Calculated properties

HSE predicts that PbCd3S2Te2 in #160 has a calculated bandgap of 1.09 eV. r²SCAN predicts that TiHf2VO8 in C222 (-2% biaxial strain in the (100) plane) has a unit-cell edge length a of 5.594 Å, a b-axis length of 9.836 Å, a cell length c of 5.392 Å, a mass density of 6.535 g cm⁻³, a mean distance to the closest neighbouring atom of 1.952 Å and a (100) out-of-plane strain of 2.537 %. r²SCAN gives InAl2Cu4BS8 in #5 (-0.5% (001) biaxial strain) a hole effective mass (harmonic mean over directions) of 0.940 m0, an E_strain of 0.501 meV atom⁻¹ and a half-trace of the in-plane stress tensor (compression negative) of -0.824 GPa. PBEsol+DMFT predicts that cubic VCaO3 in #221 has a max. long-lived d moment (PM state) of 0.354 μ_B, a largest instantaneous d-electron local moment of 1.570 μ_B and a quasi-particle mass in units of the bare band mass of 1.583.